Calculated properties

tetragonal FeCo$_5$(110) in P4/mmm, #123, 6.9 Å thin film | DFT-r2SCAN (remark: doubtful: it includes the strain energy of another functional's geometry) | surface energy: 2.46 J/m2
hexagonal GdPdIn(10$\bar{1}$0) in P$\bar{6}$2m, #189, 6.6 Å thin film | SevenNet-l3i5 (machine-learned potential) | surface energy: 0.91 J/m2
trigonal Pt$_2$NiCu$_9$(0001) in P$\bar{3}$m1, #164, 6.3 Å thin film | DFT-PBEsol | surface energy: 1.66 J/m2
Nb4Ru in C2/m, (001) surface, 8.5 Å film | HSE03+SOC (remark: doubtful: it includes the strain energy of another functional's geometry) | surface energy: 2.63 J/m2
YPdNiIn in F-43m, (110) surface, 4.6 Å film | N12 (remark: doubtful: it includes the strain energy of another functional's geometry) | surface energy: 1.10 J/m2
rhombohedral LiAuH$_2$(11$\bar{2}$0) in R$\bar{3}$m, #166, 7.8 Å thin film | DFT-HSE06 | surface energy: 0.29 J/m2
hexagonal PdNi$_5$(10$\bar{1}$0) in P$\bar{6}$2m, #189, 7.5 Å thin film | PBEsol+SOC | surface energy: 2.46 J/m2
Ba2GaSe in Cmcm, (001) surface, 9.0 Å film | PET-OMAD-S (machine-learned potential) | surface energy: 0.52 J/m2
monoclinic NiV$_2$Se$_4$(010) in C2/m, #12, 5.0 Å thin film | r²SCAN+rVV10 (remark: doubtful: it includes the strain energy of another functional's geometry) | surface energy: 0.67 J/m2
HfTiCu in P4/nmm, (110) surface, 4.3 Å film | r²SCAN+rVV10 | surface energy: 2.24 J/m2
orthorhombic MgCdTe$_2$(110) in Pmc2$_1$, #26, 7.9 Å thin film | r²SCAN+D4 | surface energy: 0.36 J/m2
rhombohedral YBiO$_3$(0001) in R$\bar{3}$, #148, 14.8 Å thin film | MS1 (remark: doubtful: it includes the strain energy of another functional's geometry) | surface energy: 1.11 J/m2
rhombohedral InGa$_4$AsSb$_4$(11$\bar{2}$0) in R3m, #160, 8.6 Å thin film | DFT-PBEsol | surface energy: 0.48 J/m2
Nb2CrFe3 in P63/mmc, (10-10) surface, 12.5 Å film | DFT-PBEsol | surface energy: 3.23 J/m2
tetragonal LaPd$_2$GaGe(100) in P4/nmm, #129, 8.6 Å thin film | rMS-RPBEl (remark: doubtful: it includes the strain energy of another functional's geometry) | surface energy: 1.13 J/m2
orthorhombic Pb$_4$CdS$_5$(100) in Immm, #71, 8.2 Å thin film | DFT-PBEsol | surface energy: 0.39 J/m2
trigonal HfZr$_2$SiC$_4$(11$\bar{2}$0) in P3m1, #156, 6.9 Å thin film | DFT-HSE06 | surface energy: 1.53 J/m2
monoclinic Ni$_2$AuAgSn$_4$(010) in C2/m, #12, 10.2 Å thin film | DFT-r2SCAN | surface energy: 1.00 J/m2
tetragonal BeZnGe$_2$As$_4$(100) in I$\bar{4}$, #82, 11.0 Å thin film | DFT-PBEsol | surface energy: 1.00 J/m2
ZnCu₂GeS₂Se₂ in Pmn2₁, No. 31, (0 1 0) surface, slab thickness = 13.2 Å | vdW-DF3-opt1 (remark: doubtful: it includes the strain energy of another functional's geometry) | surface energy: 0.33 J/m2
tetragonal Ta$_2$NbGa$_2$(100) in P4/mbm, #127, 6.8 Å thin film | BEEF-vdW (remark: doubtful: it includes the strain energy of another functional's geometry) | surface energy: 2.63 J/m2
RuRh4 in I4/m, (001) surface, 3.8 Å film | DFT-PBEsol | surface energy: 2.96 J/m2
PtAu8 in I4/mmm, (001) surface, 4.1 Å film | DFT-r2SCAN | surface energy: 1.21 J/m2
Zr8CN2 in C2/m, (010) surface, 3.8 Å film | r²SCAN+D3(BJ) | surface energy: 2.22 J/m2